1. ZrFeO₄ in P4/mmm: r2SCAN+U largest atom-resolved magnetic moment 3.99 μB, μ0M 0.00 T, absolute spin polarisation at the Fermi level 0.00 %, energy by which FM order is favored over the best competing order -7 meV per magnetic atom
2. Ni₂FeCr in C2/m: r²SCAN largest atom-resolved magnetic moment 3.21 μB, μ0M 1.15 T, absolute spin polarisation at the Fermi level 32 %
3. HfNi₂BaO₆ in Cm: r2SCAN+U largest atom-resolved magnetic moment 1.67 μB, μ0M 0.00 T, energy by which FM order is favored over the best competing order -46 meV per magnetic atom
4. PdCr₄ in I4/m: r2SCAN+rVV10 largest atom-resolved magnetic moment 2.89 μB, μ0M 0.00 T, absolute spin polarisation at the Fermi level 0.00 %, energy by which FM order is favored over the best competing order -437 meV per magnetic atom
5. BeMnCaP₂ in P4/nmm: r²SCAN largest atom-resolved magnetic moment 3.41 μB, μ0M 0.00 T, energy by which FM order is favored over the best competing order -270 meV per magnetic atom
6. V₂YNaO₆ in Pmn2₁: r²SCAN (remark: the magnetic order is undecided) largest atom-resolved magnetic moment 0.82 μB, μ0M 0.22 T, absolute spin polarisation at the Fermi level 100 %, energy by which FM order is favored over the best competing order 3 meV per magnetic atom
7. ScFeZn₂O₅ in Pm: r2SCAN+U largest atom-resolved magnetic moment 3.81 μB, μ0M 0.00 T, energy by which FM order is favored over the best competing order -154 meV per magnetic atom
8. W₂Nb₂Cr₅O₁₈ in P4₂nm: r2SCAN+U largest atom-resolved magnetic moment 2.48 μB, μ0M 0.16 T, energy by which FM order is favored over the best competing order -7 meV per magnetic atom